According to r2SCAN+rVV10 with HSE06 band edges, KGa3 (112) with a SiC (100) (F-43m) overlayer has a VBO (SiC relative to KGa3) of -1.38 eV and a CBO (SiC relative to KGa3) of 0.322 eV.
According to r2SCAN+rVV10 with HSE06 band edges, I-42m Cu2HgSiTe4(001) on R-3m RbSmO2(0001) (remark: 4f levels left out) has a VBO (Cu2HgSiTe4 relative to RbSmO2) of -0.210 eV and a CBO (Cu2HgSiTe4 relative to RbSmO2) of -4.40 eV.
According to r2SCAN+rVV10 with HSE06 band edges, Ge (100) with a SiS2 (010) overlayer has a VBO (SiS2 relative to Ge) of -2.76 eV and a CBO (SiS2 relative to Ge) of 0.443 eV.
At the r2SCAN+rVV10 with HSE06 band edges level, Fm-3m LiI(100) on P63/mmc InGaO3(11-20) shows a VBO (LiI relative to InGaO3) of 1.34 eV and a CBO (LiI relative to InGaO3) of 3.01 eV.
At the r2SCAN+rVV10 with HSE06 band edges level, Bi2TeO5 (100) with a SiS2 (010) overlayer shows a VBO (SiS2 relative to Bi2TeO5) of -0.697 eV and a CBO (SiS2 relative to Bi2TeO5) of 0.0923 eV.
At the r2SCAN+rVV10 with HSE06 band edges level, Ba2ZnN2 (101) with a SrZn2P2 (0001) overlayer shows a VBO (SrZn2P2 relative to Ba2ZnN2) of 0.479 eV and a CBO (SrZn2P2 relative to Ba2ZnN2) of 0.741 eV.
At the r2SCAN+rVV10 with HSE06 band edges level, Cu2HgSiS4 (110) with a BaTe2 (101) overlayer shows a VBO (BaTe2 relative to Cu2HgSiS4) of 0.621 eV and a CBO (BaTe2 relative to Cu2HgSiS4) of 0.0602 eV.
At the r2SCAN+rVV10 with HSE06 band edges level, GeS (100) with a rhombohedral CuAlO2 (01-12) overlayer shows a VBO (CuAlO2 relative to GeS) of -1.03 eV and a CBO (CuAlO2 relative to GeS) of 0.778 eV.
At the r2SCAN+rVV10 with HSE06 band edges level, Si (111) with a KCuO2 (010) overlayer, fit 2 shows a VBO (KCuO2 relative to Si) of -0.812 eV and a CBO (KCuO2 relative to Si) of 1.01 eV.
At the r2SCAN+rVV10 with HSE06 band edges level, c-BN (110) with a Cu2CdGeTe4 (110) overlayer shows a VBO (Cu2CdGeTe4 relative to BN) of 2.65 eV and a CBO (Cu2CdGeTe4 relative to BN) of -2.61 eV.
At the r2SCAN+rVV10 with HSE06 band edges level, trigonal SiO2 (01-11) with a SnTe (100) overlayer shows a VBO (SnTe relative to SiO2) of 4.50 eV and a CBO (SnTe relative to SiO2) of -3.11 eV.
At the r2SCAN+rVV10 with HSE06 band edges level, hexagonal MoS2 (0001) with a MgO2H2 (0001) overlayer shows a VBO (MgO2H2 relative to MoS2) of -0.272 eV and a CBO (MgO2H2 relative to MoS2) of 4.83 eV.
At the r2SCAN+rVV10 with HSE06 band edges level, InN (10-10) with a LaOS (110) overlayer shows a VBO (LaOS relative to InN) of 0.653 eV and a CBO (LaOS relative to InN) of 2.48 eV.
According to r2SCAN+rVV10 with HSE06 band edges, TeO3 (11-20) with a tetragonal HfO2 (100) overlayer, fit 2 has a VBO (HfO2 relative to TeO3) of 1.44 eV and a CBO (HfO2 relative to TeO3) of 4.60 eV.
At the r2SCAN+rVV10 with HSE06 band edges level, In2O3 (100) with a Si2CN4 (100) overlayer shows a VBO (Si2CN4 relative to In2O3) of 0.378 eV and a CBO (Si2CN4 relative to In2O3) of 3.54 eV.
At the r2SCAN+rVV10 with HSE06 band edges level, InGaN2 (010) [wurtzite (10-10)] with a trigonal GeO2 (10-10) overlayer shows a VBO (GeO2 relative to InGaN2) of -2.39 eV and a CBO (GeO2 relative to InGaN2) of 1.44 eV.